the (110) Ta2CN surface (Cmc2_1, #36) (8.2 Å thick) was studied in DFT (r2SCAN), where its surface energy equals 2.9 J/m².